{"compound": "ThVO3", "space_group": "Pnma", "system": "transition: Néel", "method": "HSE06 fit to orders, Monte Carlo", "T_N (HSE06, fit to magnetic configurations) [K]": 121}
{"compound": "Cr2Si5O12", "space_group": "C2", "system": "transition: Néel", "method": "HSE06 fit to orders, Monte Carlo", "T_N (HSE06, fit to magnetic configurations) [K]": 169}
{"compound": "La2CuNiO5", "space_group": "C2/c", "system": "couplings: orders-hse06, transition: Néel, kelvin: 300", "method": "HSE06 fit to orders, Monte Carlo", "remark": "classical, and 729 K with the quantum factor", "T_N (HSE06, fit to magnetic configurations) [K]": 302}
{"compound": "Cu2NiCl6", "space_group": "C2/m", "system": "transition: Néel", "method": "HSE06 fit to orders, Monte Carlo", "remark": "from a model that lacks a coupling along its rows", "T_N (HSE06, fit to magnetic configurations) [K]": 30}